Simulation summary

argutite (germanium dioxide), diffusion of interstitial Sb, path: the lowest for long-range travel, charge +3
functional: r2SCAN
remark: a rival form or path lies close; not checked against measurements
migration volume (positive if pressure raises the barrier): 1.2 Å³
slope of the migration barrier with tensile biaxial strain in the (001) plane: -180 meV/%
slope of the migration barrier with tensile strain under uniaxial stress along [100] (minimum over orientations): -130 meV/%
slope of the migration barrier with tensile strain under uniaxial stress along [100] (maximum over orientations): 35 meV/%

theta-alumina, Sc–vacancy pair moving on the Al sublattice, path: the lowest for long-range travel along one line, charge -3
functional: HSE06
remark: a rival form or path lies close; not checked against measurements
migration volume (positive if pressure raises the barrier): 0.9 Å³
slope of the migration barrier with tensile biaxial strain in the (001) plane: -26 meV/%
slope of the migration barrier with tensile strain under uniaxial stress along [100]: 73 meV/%

zinc-blende GaAs in F-43m, Mn migration by the interstitial mechanism, path: the lowest for long-range travel, charge +1
functional: PBEsol
remark: a rival form or path lies close; the same calculation in r2SCAN missed its lab check
migration volume (positive if pressure raises the barrier): 2.8 Å³
slope of the migration barrier with tensile biaxial strain in the (001) plane (minimum over orientations): -20 meV/%
slope of the migration barrier with tensile biaxial strain in the (001) plane (maximum over orientations): 0 meV/%
slope of the migration barrier with tensile strain under uniaxial stress along [110] (minimum over orientations): -14 meV/%
slope of the migration barrier with tensile strain under uniaxial stress along [110] (maximum over orientations): 14 meV/%

wurtzite BeO in P63mc, In migration by the interstitial mechanism, path: the lowest for long-range travel, charge +1
functional: HSE06
remark: a rival form or path lies close; not checked against measurements
migration volume (positive if pressure raises the barrier): 4.1 Å³
slope of the migration barrier with tensile biaxial strain in the (001) plane: -2 meV/%
slope of the migration barrier with tensile strain under uniaxial stress along [100] (minimum over orientations): -15 meV/%
slope of the migration barrier with tensile strain under uniaxial stress along [100] (maximum over orientations): 20 meV/%

cubic scandium oxide in Ia-3, diffusion of interstitial Sn, path: the lowest for long-range travel, charge +4
functional: r2SCAN
remark: a rival form or path lies close; not checked against measurements
migration volume (positive if pressure raises the barrier): 9.7 Å³
slope of the migration barrier with tensile biaxial strain in the (001) plane (minimum over orientations): -205 meV/%
slope of the migration barrier with tensile biaxial strain in the (001) plane (maximum over orientations): -65 meV/%
slope of the migration barrier with tensile strain under uniaxial stress along [110] (minimum over orientations): -112 meV/%
slope of the migration barrier with tensile strain under uniaxial stress along [110] (maximum over orientations): 14 meV/%